Calculated properties

At the r2SCAN+rVV10 level, an isolated Sb adatom on Al(100) shows a d_min(adatom–Al) at the lowest-energy adsorption site of 2.78 angstrom, a perpendicular height over the clean surface's highest atom, in the most favorable site of 1.84 angstrom, a net Bader charge at the lowest-energy adsorption site of -1.35 e and an unsigned Hirshfeld spin moment of the adatom in its ground-state adsorption site of 0.00 μB.